First-principles data

PBE0-D3(BJ)//ωB97X-D3(BJ) gives gaseous OsS2⁻ (doublet, anion of: osmium disulfide) a relative electronic energy of the quartet state (doublet = 0) of 0.24 eV.
r2SCAN-D4//ωB97X-D3(BJ) predicts that gaseous Mo(C6H6)(CO)2⁺ (doublet, cation of: (benzene)dicarbonylmolybdenum) has a relative electronic energy of the quartet state (doublet = 0) of 0.29 eV.
r2SCAN-D4//ωB97X-D3(BJ) predicts that gaseous Rh(OMe)2 (name: dimethoxorhodium) has a relative electronic energy of the quartet state (doublet = 0) of 0.28 eV.
r2SCAN-D4//ωB97X-D3(BJ) gives gaseous ZrMeCl⁻ (doublet, anion of: chloro(methyl)zirconium) a relative electronic energy of the quartet state (doublet = 0) of 0.12 eV.
ωB97M-V//ωB97X-D3(BJ) gives gaseous Ru(CO)⁻ (doublet, anion of: carbonylruthenium) a relative electronic energy of the quartet state (doublet = 0) of 0.50 eV.
r2SCAN-D4//ωB97X-D3(BJ) predicts that gaseous RuMeF3⁺ (doublet, rearranged, cation of: trifluoro(methyl)ruthenium) (remark: a ground state's spin is unsure; lacks the spin-orbit correction) has a relative electronic energy of the quartet state (doublet = 0) of -0.61 eV.
ωB97M-V//ωB97X-D3(BJ) gives gaseous Ru(NMe2)2⁺ (doublet, cation of: bis(dimethylamido)ruthenium) a relative electronic energy of the quartet state (doublet = 0) of 0.24 eV.
r2SCAN-D4//ωB97X-D3(BJ) predicts that gaseous Mo(CO)2(NH3)⁻ (doublet, anion of: amminedicarbonylmolybdenum) has a relative electronic energy of the quartet state (doublet = 0) of 0.19 eV.
B2GP-PLYP-D3(BJ)//ωB97X-D3(BJ) gives gaseous WF2Cl2⁻ (doublet, anion of: dichlorodifluorotungsten) a relative electronic energy of the quartet state (doublet = 0) of 0.19 eV.
B2GP-PLYP-D3(BJ)//ωB97X-D3(BJ) predicts that gaseous Ir(iPr-amd)⁻ (doublet, rearranged, anion of: (N,N'-diisopropylacetamidinato)iridium) (remark: a ground state's spin is unsure; spin-contaminated) has a relative electronic energy of the quartet state (doublet = 0) of -0.05 eV.
B2GP-PLYP-D3(BJ)//ωB97X-D3(BJ) predicts that gaseous WSCl2⁻ (doublet, anion of: dichlorosulfidotungsten) (remark: a ground state's spin is unsure) has a relative electronic energy of the quartet state (doublet = 0) of 0.12 eV.
PBE0-D3(BJ)//ωB97X-D3(BJ) gives gaseous RhCp(NH3)⁻ (doublet, rearranged, anion of: ammine(cyclopentadienyl)rhodium) (remark: the ion is at best metastable) a relative electronic energy of the quartet state (doublet = 0) of 0.24 eV.
B2GP-PLYP-D3(BJ)//ωB97X-D3(BJ) predicts that gaseous Hf(NH3)⁺ (doublet, cation of: amminehafnium) (remark: spin-contaminated) has a relative electronic energy of the quartet state (doublet = 0) of 0.47 eV.
PBE0-D3(BJ)//ωB97X-D3(BJ) gives gaseous RuOCl2⁺ (doublet, cation of: dichlorooxoruthenium) a relative electronic energy of the quartet state (doublet = 0) of 0.12 eV.
PBE0-D3(BJ)//ωB97X-D3(BJ) gives gaseous MoCpCl(CO)⁺ (doublet, cation of: carbonylchloro(cyclopentadienyl)molybdenum) (remark: a ground state's spin is unsure) a relative electronic energy of the quartet state (doublet = 0) of 0.19 eV.
PBE0-D3(BJ)//ωB97X-D3(BJ) gives gaseous NiCl2⁺ (doublet, cation of: nickel dichloride) (remark: a ground state's spin is unsure) a relative electronic energy of the quartet state (doublet = 0) of -0.19 eV.
PBE0-D3(BJ)//ωB97X-D3(BJ) predicts that gaseous RuCpMe⁻ (doublet, anion of: (cyclopentadienyl)(methyl)ruthenium) (remark: a ground state's spin is unsure) has a relative electronic energy of the quartet state (doublet = 0) of 0.09 eV.
r2SCAN-D4//ωB97X-D3(BJ) gives gaseous Mo(C2H4)(CO)2⁺ (doublet, cation of: dicarbonyl(ethylene)molybdenum) (remark: a ground state's spin is unsure) a relative electronic energy of the quartet state (doublet = 0) of 0.24 eV.
B2GP-PLYP-D3(BJ)//ωB97X-D3(BJ) gives gaseous TiF2(NH3)⁻ (doublet, anion of: amminedifluorotitanium) a relative electronic energy of the quartet state (doublet = 0) of 0.14 eV.
r2SCAN-D4//ωB97X-D3(BJ) predicts that gaseous ReOCl⁻ (doublet, anion of: chlorooxorhenium) has a relative electronic energy of the quartet state (doublet = 0) of 0.39 eV.
ωB97M-V//ωB97X-D3(BJ) gives gaseous RhBr⁻ (doublet, anion of: rhodium monobromide) a relative electronic energy of the quartet state (doublet = 0) of 0.25 eV.
B2GP-PLYP-D3(BJ)//ωB97X-D3(BJ) gives gaseous Mo(C6H6)(CO)⁺ (doublet, cation of: (benzene)(carbonyl)molybdenum) a relative electronic energy of the quartet state (doublet = 0) of 0.61 eV.
r2SCAN-D4//ωB97X-D3(BJ) gives gaseous NiCl(NH2)⁺ (doublet, cation of: amidochloronickel) (remark: a ground state's spin is unsure) a relative electronic energy of the quartet state (doublet = 0) of 0.00 eV.
PBE0-D3(BJ)//ωB97X-D3(BJ) predicts that gaseous RuF2Cl2⁺ (doublet, cation of: dichlorodifluororuthenium) has a relative electronic energy of the quartet state (doublet = 0) of 0.08 eV.